{"formula": "intermediate for Sn-O bond breaking in SnO2 wet etching by aqueous F⁻ (cluster model Sn(OH)F2-OSn(OH)3)", "case": "3 further explicit waters, etchant at 1 mol/L, a path on which the metal first binds the new group; at this point: with the bond whole and a new group other than water on the metal", "xc": "B3LYP-D4/C-PCM", "Sn-O distance (bond to the leaving group) [Å]": 2.138}